First-principles data

Calculations on Hf5 N6 Nb1 (P3̄m1, trigonal) (+0.5% biaxial strain in the (0001) plane) with DFT (r2SCAN) yield an electronic density of states near the Fermi level (within about 0.4 eV) of 0.307 states/eV per atom, an E(ε) − E(0) of 0.804 meV atom⁻¹ and a mean in-plane normal stress in the tension-positive convention of 2.502 GPa.
Calculations on Nb2 S1 Se7 W2 (Pm, monoclinic) (-2% biaxial strain in the (001) plane) with PBE+D3(BJ) yield an electronic density of states near the Fermi level (within about 0.4 eV) of 0.462 states/eV per atom, an E(ε) − E(0) of 11.74 meV atom⁻¹ and a mean in-plane normal stress in the tension-positive convention of -4.709 GPa.
Calculations on Cu1 O6 Sn5 (Pm, monoclinic) with rSCAN yield an electronic density of states near the Fermi level (within about 0.4 eV) of 0.170 states/eV per atom.
With DFT (PBE), we obtain for TiVO4 (Pc) (+0.5% uniaxial strain along [001]) an electronic density of states near the Fermi level (within about 0.4 eV) of 0.345 states/eV per atom, a spin polarization near E_F of 89.91 %, a maximum site-projected spin moment of 0.750 μB, an E(ε) − E(0) of 0.142 meV atom⁻¹ and a uniaxial stress (+ tensile, − compressive) of 1.002 GPa.
Calculations on P8 Si3 Zr3 (P6̄, hexagonal) (at 15 GPa) with DFT (PBE) yield an electronic density of states near the Fermi level (within about 0.4 eV) of 0.431 states/eV per atom.
Calculations on Au2 Li1 (Cmmm, orthorhombic) with PBE+D3(BJ) yield an electronic density of states near the Fermi level (within about 0.4 eV) of 0.253 states/eV per atom.
With DFT (LDA), we obtain for Al1 C2 W3 (P6₃/mmc, hexagonal) an electronic density of states near the Fermi level (within about 0.4 eV) of 0.673 states/eV per atom.
Calculations on platinum silicide (PtSi) (Pnma, orthorhombic) (on the lattice of NiSi) with DFT (r2SCAN) yield an electronic density of states near the Fermi level (within about 0.4 eV) of 0.184 states/eV per atom.
With DFT (PBEsol), we obtain for N2 Nb1 Ru1 (P6̄, hexagonal) (at 1.5 GPa) an electronic density of states near the Fermi level (within about 0.4 eV) of 0.627 states/eV per atom.
Calculations on Ge5SnSiC5 (Pm) (-0.5% uniaxial strain along [010]) with DFT (PBEsol) yield an electronic density of states near the Fermi level (within about 0.4 eV) of 0.140 states/eV per atom, an E(ε) − E(0) of 0.326 meV atom⁻¹ and a uniaxial stress (+ tensile, − compressive) of -1.337 GPa.
With r²SCAN+D3(BJ), we obtain for Ti2Sn2S5Se3 (Pm) (remark: doubtful: the average over energy may be far from the value at the Fermi level itself, and can even change the other way) an electronic density of states near the Fermi level (within about 0.4 eV) of 0.198 states/eV per atom.
With PBE+D3(BJ), we obtain for Au1 Ga1 Te2 (P6̄m2, hexagonal) an electronic density of states near the Fermi level (within about 0.4 eV) of 0.480 states/eV per atom.